Calculated properties

Q: What does r²SCAN give for CrAl4C4 [P6_3/mmc]?
A: The incompressibility is 170 GPa.

As measured, Ge (Fd-3m) has a bulk modulus of 77.2 GPa (isothermal).
Task: estimate the r²SCAN result for R8 germanium.
Answer: incompressibility 65 GPa

Task: estimate the r2SCAN+rVV10 result for Cs8In11I [R-3c].
Answer: incompressibility 13 GPa

Task: estimate the r²SCAN result for ScZrTa3WC4 [R3m].
Answer: incompressibility 248 GPa

Q: What does r²SCAN give for Ti2V11Al3 [Pm-3m]?
A: The incompressibility is 141 GPa.

Task: estimate the r2SCAN+U result for CrVWO6 [P-421m].
Answer: incompressibility 229 GPa

Task: estimate the r²SCAN result for TaNbPd [P4/nmm].
Answer: incompressibility 201 GPa

Task: estimate the r2SCAN+U result for NaCr3O8 [C2/m].
Answer: incompressibility 45 GPa

Q: What does r²SCAN give for TaBeB [P4_2mc]?
A: The incompressibility is 255 GPa.

As measured, Al2SiO5 (sillimanite, Pnma) has a bulk modulus of 171 GPa (isothermal, K' refined as 4(3)).
Task: estimate the r²SCAN result for Al2SiO5 [Pbam].
Answer: incompressibility 179 GPa

Q: What does r2SCAN+U give for CoSi(BO3)2 [R-3]?
A: The incompressibility is 198 GPa.

Task: estimate the r2SCAN+rVV10 result for Mg2SiO3(OH)2 [P31m].
Answer: incompressibility 82 GPa

Task: estimate the r²SCAN result for K3LiMg2Mn2Zn7P8Te [Cm].
Answer: incompressibility 48 GPa

Task: estimate the r²SCAN result for HfNbMn4Al2 [P4/mmm].
Answer: incompressibility 91 GPa

Q: What does r2SCAN+U give for La4Co3IO14 [P1]?
A: The incompressibility is 131 GPa.

Q: What does GGA-PBEsol give for LiSi2B [P4_2/nmc]?
A: The incompressibility is 108 GPa.